First-principles data

CsNi$_{2}$Te$_{2}$ (space group I4/mmm) by r2SCAN → total magnetic moment per atom 0.00 μB/atom
CsRbCl$_{2}$F$_{2}$ (space group I4mm) by r²SCAN+rVV10 → total magnetic moment per atom 0.00 μB/atom